Simulation summary

Compound & Space group & Functional & Calculated band gap [eV] \\
\hline
Sr$_{2}$SnS$_{4}$ & Ama2 & GW (G₀W₀@r²SCAN) & 4.20 \\
Mn$_{2}$SiSe$_{4}$ olivine & - & HSE06 hybrid DFT & 1.92 \\
Ba$_{3}$Co$_{2}$RuO$_{9}$ & Cm & HSE06 hybrid DFT & 2.62 \\
La$_{2}$Ni$_{4}$AgP$_{3}$ & P$\bar{4}$m2 & r2SCAN meta-GGA & 0.00 \\
C$_{7}$H$_{4}$CuN$_{4}$O$_{3}$ & P$\bar{1}$ & HSE06 hybrid DFT & 2.49 \\
Ru$_{4}$ZnSi$_{3}$ & P4/mmm & HSE06 hybrid DFT & 0.00 \\
La2OSeCl2 & Pmc21 & HSE06 hybrid DFT & 2.85 \\
Tl$_{2}$CdZnBr$_{6}$ & P1 & r²SCAN+rVV10 & 3.31 \\
NaBeF3 & C2/c & HSE06 hybrid DFT & 9.54 \\
FeF$_{6}$ & C2/c & HSE06 hybrid DFT & 2.93 \\
Cd(NH$_{3}$)$_{2}$S & C2/c & HSE06 hybrid DFT & 2.91 \\
C18H12Cl2MnN6 & P-1 & r²SCAN+rVV10 & 1.11 \\